Computed values

rev-vdW-DF2 gives an ordered monolayer of the thiol C6H5F9S (R-SH → RS* + ½ H2, R = 1H,1H,2H,2H-perfluorohexyl) on bare Rh(111) surface (2.3 molecules/nm², 1 per cell) (remark: this kind of calculation missed its lab check; such changes were mostly too negative) a work-function modification Δϕ due to the coating of -0.09 eV.

DD-PBE0 on HSE06 geometries predicts that the (Mg_Al + Mg_Al) complex in aluminum nitride (charge 0, spin 1, about Cs symmetry, nucleus: Al with 4 N at 1.87 to 1.91 Å, 4.43 Å from the atom with the most spin, mean of 2 alike) has a ²⁷Al quadrupolar coupling constant of 5.49 MHz and a net unpaired spin inside the atomic Voronoi polyhedron of -0.004 electrons.

rev-vdW-DF2//r2SCAN+rVV10 gives the etch step *ZrF4 + *O + HF(g) + HF(g) → *ZrF4-F + *O-H + HF(g) (HF splitting its H-F bond over ZrF4 and O, with a second HF as the proton's relay) on fluorinated monoclinic ZrO2(-111) carrying 18.0 F per square nanometre (site Zr initially bonded to O at 1.97, 1.99, 2.24 Å and F at 2.02, 2.07, 2.16, 2.36 Å, 1.33 nm² cell) (remark: not checked against measurements; a better way to the gas may need less; the surface is metastable, as it has a lower form) an effective activation energy E_a,eff (largest rise from any state to any subsequent state, desorption included) of 1.66 eV.

HSE06 gives Si on Al's site in α-Al2O3 in R-3c (net spin 1 μB at charge 0 and 0 μB at charge -1, in a metastable form at charge -1) (remark: one charge is never the lowest (negative U)) a (0/-) defect level above the top of the valence band of 6.86 eV and a (0/-) defect level below the bottom of the conduction band of 1.26 eV.

r2SCAN+rVV10//rev-vdW-DF2 gives Hf(HF)(NH)F2 adsorbed on the Hf/N termination of HfN(100) (remark: the same calculation in rev-vdW-DF2 missed its lab check; some starts fell apart, so it may be short-lived) a formation energy relative to Hf(s), HF(g), NH3(g) and H2(g) of -7.01 eV.

r2SCAN+rVV10 on rescaled r2SCAN geometries predicts that interstitial P in Ni2Si in Pnma (P takes a site of Si and pushes that atom out, under 1 bar each of PH3 and H2, if no compound forms) (remark: not checked against measurements; the lowest interstitial has a host atom off its site, which may take a high barrier to reach; in the undisturbed crystal it would dissolve less, bind to vacancies more strongly and perhaps move faster) has a log₁₀ solubility of P (P/host atomic ratio) at 100 °C of -41.8, a log₁₀ solubility of P (P/host atomic ratio) at 400 °C of -23.1 and a log₁₀ solubility of P (P/host atomic ratio) at 800 °C of -14.3.

ωB97M-V//ωB97X-D3(BJ) gives the gas-phase protolysis WH(CH3O)Cp2 + CH3OH → W(CH3O)2Cp2 + H2 a transmission coefficient κ (Eckart tunneling, highest TS, 100 °C) of 4, a transmission coefficient κ (Eckart tunneling, highest TS, 200 °C) of 2.1, a transmission coefficient κ (Eckart tunneling, highest TS, 300 °C) of 1.6 and a transmission coefficient κ (Eckart tunneling, highest TS, 400 °C) of 1.4.

HSE06 on r2SCAN geometries gives a Zn atom (bonded to 4 O; 3.71 Å from the defect) at an O vacancy (charge 0; the missing O was bonded to 1 In and 2 Ga; nearest metals Ga at 1.6 Å, In at 1.7 Å, Ga at 2.8 Å, Ga at 3.2 Å and Ga at 3.6 Å) in amorphous mixed oxide of indium, gallium and zinc in the atomic proportions 2:3:1 (remark: such values missed their lab check; a learned potential made the glass; includes a lasting rearrangement of the glass) a ⁶⁷Zn NQCC (C_Q) of 21.5 MHz.